Calculated properties

| compound | system | theory | remark | result |
|---|---|---|---|---|
| P substituting for W at the coincidence interface of tetragonal WSi2(110) with N-terminated TiN(111) | solute at the most open of the W sites, 0.71 nm² of interface per solute, matching 4:9 surface unit cells, rotated 0.2°, TiN at 1.2% and 0.4% strain | r²SCAN | not checked against measurements; an idealized interface, with no sites tried inside the TiN | solute segregation energy, referenced to a substitutional site in bulk WSi2 (negative values favour segregation) -1.63 eV |
| substitutional P on an Si site at the coincidence interface between tetragonal WSi2(110) and Si-terminated cubic 3C-SiC(111) | 0.71 nm² of interface per solute atom, surface cell ratio 4:9, relative rotation 0.2°, residual SiC strain -1.7% / -2.5% | r²SCAN | not checked against measurements; an idealized interface, with no sites tried inside the SiC | energy change on moving the solute from a substitutional site in bulk WSi2 to the most stable segregation site -1.16 eV |